Calculated properties

formula & space group & functional & result \\
\hline
KSrTbWO6 & #216 & r²SCAN & energy separation between the two highest valence bands 0.00 eV \\
NbWB2 & Amm2 & r²SCAN & ε1 at 633 nm -1.0; imaginary part of the relative permittivity at 633 nm 18 \\
C14H15BrN2O2 & #5 & r2SCAN+rVV10 & b-axis hole mass mh,b 4.1 m_e; hole effective mass at 2° from the a axis 10 m_e \\
CuMoTeO6 & P-421m & r2SCAN+U+rVV10 & T_ord (mean field) 27 K; Curie–Weiss temperature 27 K \\
La3Rh4Ga4 & #12 & r²SCAN & La 5d contribution to N(EF) in states per eV per La atom 0.69; La 4f contribution to N(EF) in states per eV per La atom 0.094; Rh 4d contribution to N(EF) in states per eV per Rh atom 0.41; Ga 4s contribution to N(EF) in states per eV per Ga atom 0.046; Ga 4p contribution to N(EF) in states per eV per Ga atom 0.61 \\
La3Pt & Pnma & r²SCAN & ⟨q_Bader⟩(La) 0.71 e; ⟨q_Bader⟩(Pt) -2.14 e \\
Ca2HfVO6 & C2/m & r2SCAN+U shifted to the HSE06 gap & refractive index extrapolated to infinite wavelength 2.10; ε∞ 4.41; refractive index at 589 nm 2.16; optical anisotropy Δn in the long-wavelength limit 0.093; double refraction for 589 nm light 0.110; direct absorption onset at α = 1 μm⁻¹ 3.79 eV \\
Hg2SeS & P-4m2 & r2SCAN+rVV10 & ⟨V_Bader⟩(Hg) 26.2 Å³; ⟨V_Bader⟩(Se) 30.2 Å³; ⟨V_Bader⟩(S) 26.4 Å³ \\
Am4Cm6O19 & #8 & r²SCAN & formation enthalpy -3.1 eV atom⁻¹ \\
C10H8N4O14SYb2 & #15 & r2SCAN+rVV10 shifted to the HSE06 gap & direct absorption onset at α = 1 μm⁻¹ 3.97 eV; calculated offset of the absorption onset above the band gap 0.07 eV; direct absorption onset at α = 10 μm⁻¹ 6.92 eV; optical absorption coefficient for vertical transitions at a wavelength of 589 nm 0.00 per μm; theoretical maximum power conversion efficiency of a 0.5 μm thick solar cell from direct absorption 0.0 % \\
Tl2CaIrO6 & P21/c & r²SCAN & atomic volume 13 Å³/atom \\
C6H4N3Cl & #2 & r2SCAN+rVV10 & B0 16 GPa \\